Compound; Case; Method; Remark; Activation energy relative to the separately adsorbed reactants [eV]
reaction Rh(cod)(Cp)* + O* → Rh(cyclo[CCHCHCHCH])(cod)* + OH* on Rh(111) precovered with 5.1 O per nm²; 1.57 nm² cell, cod: 1,5-cyclooctadiene; RPBE//rev-vdW-DF2; "the barrier may be too high, as the path starts above the reactants' lowest state; a lower path, on which other bonds change too, may exist"; 1.14
conversion of surface-bound RuCl4 and SiH3 into surface-bound RuCl3 and SiH3Cl on Ru(0001); -; r²SCAN+rVV10//rev-vdW-DF2; "the same calculation in rev-vdW-DF2 missed its lab check; only an estimate, as no saddle converged; a reactant or product has no intact minimum; further bonds break past the saddle"; 1.52
the reaction MoOCl4* + AlH3* → AlH3Cl* + MoOCl3* on Mo(110); -; rev-vdW-DF2; "this method missed its lab check; the barrier may be far too high, as the path may not begin at the reactant's lowest pose; only an estimate, as no saddle converged"; 0.69
reaction Ir(hfac)* + O* → Ir(CF3C(O)CC(CF3)O)* + OH* on Ir(111); hfac: hexafluoroacetylacetonate; r²SCAN+rVV10//rev-vdW-DF2; "the same calculation in rev-vdW-DF2 missed its lab check; the barrier may be too low, as DFT didn't follow the whole path"; 1.79
TiF4(ads) + AlCl2(ads) → AlCl2F(ads) + TiF3(ads) on Al-terminated γ-TiAl(110); -; optB88-vdW//rev-vdW-DF2; the same calculation in rev-vdW-DF2 missed its lab check; 0.53
reaction of adsorbed Si3H8 with adsorbed F to form adsorbed SiH3SiH2SiH2 and adsorbed HF on the Si-terminated (110) facet of Mo3Si; -; optB88-vdW//rev-vdW-DF2; the same calculation in rev-vdW-DF2 missed its lab check; 1.65
reaction NiCl2* + H* → NiCl* + HCl* on the Al/Ni-terminated NiAl(110) surface; -; rev-vdW-DF2; this method missed its lab check; 1.47
surface reaction CH3CH(ads) + O(ads) → CH2CH(ads) + OH(ads) on Cu(111); -; rev-vdW-DF2; this method missed its lab check; 0.62
the reaction CHCHCHCHCCHC* + O* → CCHCHCHCCHC* + OH* on Ni(111); -; RPBE//rev-vdW-DF2; -; 1.22
step in which adsorbed Al(CH3)2Cl and adsorbed TaI5 react to give adsorbed Al(CH3)2ClI and adsorbed TaI4 on Al-terminated Al3Ta(110); -; r²SCAN+rVV10//rev-vdW-DF2; "the same calculation in rev-vdW-DF2 missed its lab check; close to its periodic image, so may depend on the cell's size; further bonds break past the saddle"; 0.86
surface reaction MoCl5* + SiH3* ⟶ MoCl4* + SiH3Cl* on the Si-terminated tetragonal MoSi2(112) slab; -; RPBE//rev-vdW-DF2; "only an estimate, as no saddle converged; further bonds break past the saddle"; 1.65
the reaction NH3* + O* → NH2* + OH* on Co/Si-terminated CoSi(100); -; optB88-vdW//rev-vdW-DF2; "the same calculation in rev-vdW-DF2 missed its lab check; a lower minimum lies just before the saddle"; 0.84
reaction Co(Cp)* + H* → Co* + CpH* on Co(0001); -; rev-vdW-DF2; "this method missed its lab check; only an estimate, as no saddle converged"; 1.23